Co (cobalt) in No. 225, C–vacancy complex, ferromagnetic, vacancies in equilibrium, under 1 bar each of CH4 and H2, if no compound forms / RPBE (remark: not checked against measurements) / common logarithm of the equilibrium C-to-host atom ratio in solid solution at 100 °C: -36.5 / common logarithm of the equilibrium C-to-host atom ratio in solid solution at 400 °C: -17.5 / common logarithm of the equilibrium C-to-host atom ratio in solid solution at 800 °C: -8.5
Ni-Al compound Ni2Al3 in No. 164, point defect C(i), under 1 bar each of CH4 and H2, if no compound forms / r2SCAN+rVV10 on rescaled r2SCAN geometries (remark: not checked against measurements) / common logarithm of the equilibrium C-to-host atom ratio in solid solution at 100 °C: -45.2 / common logarithm of the equilibrium C-to-host atom ratio in solid solution at 400 °C: -22.7 / common logarithm of the equilibrium C-to-host atom ratio in solid solution at 800 °C: -12.0
Pt (platinum) in No. 225, point defect C(i), under 1 bar each of CH4 and H2, if no compound forms / r2SCAN+rVV10 on rescaled r2SCAN geometries (remark: the same calculation in r2SCAN missed its lab check on heats of solution; run without spin, though r2SCAN would give the crystal moments) / common logarithm of the equilibrium C-to-host atom ratio in solid solution at 100 °C: -28.9 / common logarithm of the equilibrium C-to-host atom ratio in solid solution at 400 °C: -13.6 / common logarithm of the equilibrium C-to-host atom ratio in solid solution at 800 °C: -6.3
Mo (molybdenum) in No. 229, C–vacancy complex, vacancies in equilibrium, under 1 bar each of CH4 and H2, if no compound forms / r2SCAN (remark: not checked against measurements) / common logarithm of the equilibrium C-to-host atom ratio in solid solution at 100 °C: -45.3 / common logarithm of the equilibrium C-to-host atom ratio in solid solution at 400 °C: -22.4 / common logarithm of the equilibrium C-to-host atom ratio in solid solution at 800 °C: -11.5